Q: What does PET-OMAD-S (machine-learned potential) give for monoclinic CN2Zr8 (#12)?
A: The atomic volume is 17.4 Å³/atom.

Task: estimate the SevenNet-l3i5 (machine-learned potential) result for Co3NiB4 (Cm).
Answer: atomic volume 7.8 Å³/atom